First-principles data

compound, case, theory, remark, largest depth attained by Xe along the inward normal from the uppermost host atom (negative above it) [Å], greatest recoil energy of any of the slab's atoms [eV]
bare Pt(111), "one impact of a neutral 6.8 eV Xe atom, incident at 45° from the normal, on a line that passes 0.88 Å from Pt at the top and 1.29 Å from Pt at the top, slab at 0 K", RPBE molecular dynamics, "not checked against measurements; one trajectory, not a mean", -1.92, 1.64